Simulation summary

gas-phase reaction Si(CH3)3(OC(CH3)(CHC(CH3)(O))) → Si(CH2)(CH3)(OC(CH3)(CHC(CH3)(O))) + CH4 | CCSD(T)//PBE0-D3(BJ) (remark: the same calculation in ωB97M-V missed its lab check on main-group barriers) | activation enthalpy at 298 K (one step): 314.4 kJ mol⁻¹
CpCo(CO)2/purge/AlCl3/purge/H2/purge cycle for thermal CoAl ALD on the Al/Co-terminated CoAl(110) substrate, doses: 10 Pa for 2 s then 100 Pa for 10 s then 100 Pa for 10 s, with 5 s purges | a mean-field microkinetic model on optB88-vdW//rev-vdW-DF2 (worse than guessing on published processes) (remark: this model missed its lab check; the model has no sink for the precursor's carbon, so any that stays limits growth; no growth of CoAl, with solid Al2O3 favoured; that may be false, as this functional puts deposition too far uphill; not yet steady) | net Al deposition per ALD cycle at 100 °C: 0.00 atoms/nm² | net Co deposition per ALD cycle at 100 °C: 0.0092 atoms/nm²
an O vacancy holding two H in amorphous In-Zn oxide (In:Zn = 1:3), mean over sites | DD-PBE0 (remark: a learned potential made the glass; not checked against measurements) | minimum one-step diffusion barrier for H hopping between metal neighbors in the 0 charge state: 0.60 eV
C<sub>2</sub>H<sub>4</sub>* → CH<sub>2</sub>CH* + H* on Ir(111) precovered with 3.9 C/nm², 1.03 nm² cell | harmonic transition-state theory on rev-vdW-DF2 (remark: this method missed its lab check on clean surfaces' barriers; the search may have missed a lower arrangement of the layer; any barrier to entering the layer is left out) | common logarithm of the reaction probability per surface collision from the gas phase at 300 °C, layer blocking not included: 0.0
substitutional Ni at the Al site of the Σ5 (210)[001] symmetric tilt grain boundary in CsCl-type NiAl, one antisite atom per 0.73 nm² | GGA-PBEsol (remark: not checked against measurements) | Rice-Wang embrittlement energy per antisite atom, negative if embrittling, antisite atom left where cleavage leaves it: 0.73 eV
gas-phase EI fragmentation pathway TiF<sub>2</sub>(OH)<sub>2</sub> + e⁻ → [TiF<sub>2</sub>(OH)]⁺ + OH + 2e⁻ | B2GP-PLYP-D3(BJ)//ωB97X-D3(BJ) (remark: not checked against measurements) | thermodynamic threshold energy at 0 K: 13.14 eV
tetragonal Al3 Ti1 [#139], freestanding 1.14 nm thick membrane with (112) surface orientation, made, D022 structure, 5 atomic layers | PBEsol on rescaled r2SCAN geometries (remark: not checked against measurements) | energy per atom relative to the bulk crystal at 0 K: 0.287 eV/atom | excess energy normalized by the nominal surface area at 0 K: 1.68 J m-2
reaction Ru(cyclo[CH2CHCHCHCHCH])* → Ru* + cyclo[CH2CHCHCHCHCH]* on Ru/Si-terminated CsCl-type RuSi(110) | r2SCAN+rVV10//rev-vdW-DF2 (remark: the same calculation in rev-vdW-DF2 missed its lab check; a much lower path may exist; DFT didn't follow the whole path) | energy barrier for the surface reaction from the adsorbed initial state: 1.97 eV
H atom transfer from adsorbed Si<sub>3</sub>H<sub>8</sub> to the Si-terminated (112) surface of tetragonal MoSi<sub>2</sub>, leaving SiH<sub>3</sub>SiH<sub>2</sub>SiH<sub>2</sub>* | harmonic transition-state theory on optB88-vdW//rev-vdW-DF2 (remark: the same calculation in rev-vdW-DF2 missed its lab check on barriers) | log10 k<sub>fwd</sub> (s⁻¹) at 200 °C: 8.3 | log10 k<sub>fwd</sub> (s⁻¹) at 300 °C: 8.8 | log10 k<sub>fwd</sub> (s⁻¹) at 400 °C: 9.2 | log10 k<sub>b</sub> (s⁻¹ per site, unit coverages) at 300 °C: -0.3 | log10 γ at 300 °C, γ = reaction probability per gas-surface collision: -2.3
amorphous 3:1:1 indium-gallium-zinc oxide, In atom (neighbours O at 2.08, 2.09, 2.24 and 2.37 Å; nearest metal Ga at 3.11 Å; 1.89 Å from the defect) with the most spin in its sphere at an O vacancy (charge +1; the missing O was bonded to 3 In and 1 Ga; nearest metals In at 1.9 Å, Ga at 2.0 Å, In at 2.7 Å, In at 2.7 Å and In at 3.6 Å) | LAK on r2SCAN geometries (remark: not checked against measurements; a learned potential made the glass; the isotropic part lacks core polarization; this form is never the stable one in HSE06) | isotropic hyperfine constant A<sub>iso</sub> of ¹¹⁵In: 2282 MHz | ¹¹⁵In HFCC (smallest-magnitude principal component): 2203 MHz | ¹¹⁵In hyperfine coupling tensor principal component (intermediate in magnitude): 2209 MHz | principal value of A(¹¹⁵In) with the largest magnitude: 2434 MHz
hexagonal Al1 N1 [#186], (10-10) IDB*, under 3% tensile strain along the plane's normal, counting the work against that constant stress, repeated every 30 Å | r²SCAN (remark: not checked against measurements) | calculated bandgap narrowing: 0.065 eV | valence-band offset relative to the perfect crystal (positive when the edge is higher): 0.051 eV | conduction band offset relative to the perfect crystal (positive upward): -0.013 eV
cubic Mo [#229], F adatom on the (110) surface, unreconstructed, with the step along [1-11], on the vicinal (5 4 -1) surface with terraces 11.5 Å wide, one F per 8.1 Å of step, with F at the step, bonded to 1 Mo of the step's edge | GGA-PBEsol | height relative to the unrelaxed step edge: 1.66 Å | lateral offset from the unrelaxed step edge toward the lower terrace: 0.85 Å | shortest F-Mo interatomic distance: 1.88 Å
amorphous 1:3:2 indium-gallium-zinc oxide, Ga atom (neighbours O at 1.82, 1.82 and 1.83 Å; H at 1.69 Å; nearest metal Zn at 2.97 Å; 1.69 Å from the defect) at an O vacancy holding one H (charge +1; as H on metal; the missing O was bonded to 2 In, 1 Ga and 1 Zn; nearest metals Ga at 1.7 Å, In at 2.1 Å, In at 2.6 Å, Zn at 2.6 Å and Ga at 3.7 Å) | r²SCAN (remark: not checked against measurements; a learned potential made the glass; without the cell's charged background, about 0.2 eV higher per unit of positive charge; with the core hole its sign may differ) | initial-state chemical shift of the Ga 1s binding energy from its mean in the defect-free film: 0.18 eV | initial-state Ga 1s core-level binding energy shift relative to the same atom in the defect-free structure: 0.58 eV
amorphous Ta<sub>2</sub>O<sub>5</sub> with 4.7 OH per 100 Å² of surface, MoO2Cl2 adsorbed on a full inhibitor layer of aniline (bound by aniline + OH* → C6H6N* + H2O; 3.9 per nm²), 1.27 nm² cell | transition-state theory on HSE06-D3(BJ)//r2SCAN+rVV10 (remark: not checked against measurements; one patch of a glass that a learned potential made; the slab has a lower form; with estimated vibrations) | log10 of the rate coefficient for molecular desorption in s⁻¹ at 250 °C: 11.3 | log10 of the rate coefficient for molecular desorption in s⁻¹ at 400 °C: 12.5 | log10 of the rate coefficient for molecular desorption in s⁻¹ at 550 °C: 13.2
N in place of one Cu atom 1.2 Å below the Cu(110) surface, N relaxes off the site | rev-vdW-DF2 (remark: this method missed its lab check on pure metals; metastable, as a structure with a displaced host atom lies lower) | formation energy of substitutional N at the Cu site relative to NH<sub>3</sub>(g) − 3/2 H<sub>2</sub>(g) and Cu(s): 2.28 eV | energy of the impurity at this site relative to the same kind of site 3.7 Å deep (negative means more stable here): -1.21 eV
bare Si(100), with buckled dimers (p(2×2)), O atom (bonded to C, and to Si of the surface; O-C 1.20 Å, O-surface Si 1.95 Å) of intact adsorbed Mo(CO)6, coverage 0.85 per nm² | PBEsol ΔSCF on r2SCAN+rVV10 geometries (remark: its lab check passed, but had no case like this; at best metastable, as a reacted form is lower; less sure, as electrons probably drifted into a level that the hole pulls down) | binding energy E<sub>b</sub> of the oxygen 1s level with respect to the vacuum level of the surface without adsorbates (calibrated to one measured line): 538.67 eV
a shorted capacitor of wurtzite GaN (0001) between Pt(111) electrodes, 8 cation planes thick, fcc Pt strained to fit the film, abrupt single-domain model, planes counted from the interface that the polarization points away from | r2SCAN+rVV10 (remark: not checked against measurements) | mean cation Bader charge q<sub>Bader</sub> in cation plane 7: 1.62 e | mean cation Bader charge q<sub>Bader</sub> in cation plane 8: 1.47 e
surface of amorphous InGaZnO<sub>4</sub>, initially clean, on which O atoms at an areal density of 3.4 nm⁻² have each been replaced with 2 Cl, removal of one surface atom as ZnCl2(g), 1.16 nm² cell | RPBE//r2SCAN+rVV10 (remark: not checked against measurements; a rebuilt layer, which a real surface needn't reach; an upper bound; one patch of a glass that a learned potential made) | lowest removal energy found among the sites, with any ligands supplied by the surface: 0.95 eV
4H-SiC [#186], silver-for-silicon substitution (AgSi), on the hexagonal site of Si, net spin 3 μB at charge 0 and 2 μB at charge -1 | HSE (remark: the spin is unsure) | ΔQ (0/-1): 0.78 amu^½ Å | maximum displacement of any atom between the q = 0 and q = -1 geometries: 0.04 Å
amorphous InZnO_x (In/Zn = 1/1), O atom (bonded to 1 In and 3 Zn; to 1 In and 2 Zn without the defect; 3.71 Å from the defect) at interstitial H (charge -1; as H on metal; nearest metals Zn at 1.6 Å, In at 1.9 Å, Zn at 2.4 Å, Zn at 2.7 Å and In at 2.8 Å) | r²SCAN (remark: such values missed their lab check; a learned potential made the glass; usually not the lowest form at this charge) | oxygen-17 quadrupolar coupling C_Q: 3.15 MHz | quadrupolar asymmetry parameter η<sub>Q</sub>: 0.38
the aqueous cleavage of the Si-N bond of Si(NHSiH3)3-NH2 (a cluster model of silicon nitride) by acid hydrolysis with H3O⁺, 3 further explicit waters, etchant at 1 mol/L, associative path | DLPNO-CCSD(T)/CBS//B3LYP-D4 plus ωB97M-V/SMD solvation (remark: this method missed its lab check; ωB97M-V's Si-N barriers are far below those from measured etch rates) | free energy of activation ΔG<sub>act</sub> (25 °C, max. rise from reactants or any prior minimum): 39.4 kJ mol⁻¹ | log10 of the Eyring rate constant per bond (s⁻¹) at 25 °C and 1 M etchant: 5.9
gaseous Al(OEt), name: ethoxoaluminium | ωB97M-V without VV10//ωB97X-D3(BJ) | dipole moment μ: 0.93 D
HI/Co(0001) adsorption system | rev-vdW-DF2 (remark: this method missed its lab check on binding energies) | adsorption free energy in the harmonic approximation at 200 °C and 10 Pa: 0.47 eV | adsorption free energy in the harmonic approximation at 300 °C and 10 Pa: 0.68 eV | adsorption free energy in the harmonic approximation at 400 °C and 10 Pa: 0.90 eV
Pca2_1 Hf<sub>0.5</sub>Zr<sub>0.5</sub>O<sub>2</sub> (101) slab in vacuum (4 cation layers), polar axis c, Hf and Zr in alternate planes, with 3 H2O taken up on each face and 1 × (H⁺ taken off on the positive face and H⁺ added on the negative face) per 37 Å² cell | LDA on r2SCAN+rVV10 geometries (remark: not checked against measurements) | surface energy γ (mean of both faces, relative to the crystal and free H2O at 0 K): -0.45 J m-2 | E<sub>form</sub> from bulk monoclinic P21/c and free molecular H<sub>2</sub>O at 0 K: -214.0 meV per cation | polymorph energy of the bulk from which the slab was cut, measured from the monoclinic (P21/c) bulk: 43.3 meV per cation | change in total energy per cell when the adsorbate-free film takes up H<sub>2</sub>O (negative if stabilizing): -10.863 eV
MgAl<sub>2</sub>O<sub>4</sub> spinel, sodium-for-aluminum substitution (NaAl) | HSE (remark: the host's gap may be too narrow) | trap level E<sub>t</sub> − E<sub>v</sub> (-/2-): 1.63 eV | trap depth E<sub>c</sub> − E<sub>t</sub> (-/2-): 5.55 eV
sphalerite-structure AlN:(Mg,Si) with 16.7 at.% Mg and 16.7 at.% Si relative to all cations, stress-free, one quasi-random Al32Mg8Si8N48 cell | LDA (remark: not checked against measurements) | lattice parameter a: 4.354 Å
SiMe3(NMe2) adsorbed on amorphous SiO2 with 4.1 OH per nm², coverage 0.69 per nm², intact | RPA@PBEsol//r2SCAN+rVV10 (remark: not checked against measurements; one small patch, and a learned potential made the glass; the surface is metastable, as it has a lower form) | adsorption energy (negative if bound): -0.85 eV
single interstitial Ru atom in a-Ta<sub>2</sub>O<sub>5</sub>, charge 0, mean over cells | HSE06 on r2SCAN geometries (remark: not checked against measurements; a learned potential made the glass) | overall barrier to travel 10 Å from the most stable position: 2.23 eV
regular Al-O bond near the a-Al<sub>2</sub>O<sub>3</sub>/a-InGaZnO<sub>4</sub> interface, 0.3 Å into the amorphous InGaZnO4 from interface 1, total charge 0, reaction: among the atoms of Al-O + H2, a step that breaks In-O, Zn-O, Zn-O and H-H and forms Zn-O, Zn-H, Zn-O and O-H | HISS (remark: one path at one site in one model; not checked against measurements) | energy difference between final and initial states, E<sub>f</sub> − E<sub>i</sub>: 0.91 eV
β-ZrF<sub>4</sub> (-111) surface, reaction Zr* + 4 F* + HCOOH(g) → Zr vacancy + ZrF3(HCOO)(g) + HF(g) at a top Zr atom (originally bonded to 6 F), 1.80 nm² cell | RPBE//r2SCAN+rVV10 (remark: r2SCAN+rVV10 missed its lab check on which materials etch) | energy change of the overall reaction per etched atom: 0.96 eV
cubic Sc2O3 [Ia-3], W on Sc's site, on the 8a site with 6 O neighbours at a mean 2.12 Å, with the pure elements as reservoirs | rev-vdW-DF2 with HSE06 band edges (remark: not checked against measurements) | ΔH<sub>f</sub> (E<sub>F</sub> = E<sub>VBM</sub> + E<sub>g</sub>/2): 4.97 eV | lowest-formation-energy charge state at midgap: 2 e
rutile TiO2 with 1 Al for Ti and 1 F for O in 8 formula units, lowest arrangement found, (101) film clamped to the lattice of RuO2, space group P1, the ideal rutile cell's axes, single domain at 0 K and fixed strain | LDA (remark: the same calculation in r2SCAN+rVV10 missed its lab check; for one orientation of the dopants; undoped rutile TiO2 comes out much too soft) | mean zero-frequency dielectric permittivity ε(0): 86.1 | out-of-plane static dielectric constant: 94.2 | a-axis static dielectric constant: 87.0 | static dielectric tensor component ε<sub>bb</sub>: 71.9 | static dielectric tensor component ε<sub>cc</sub>: 99.3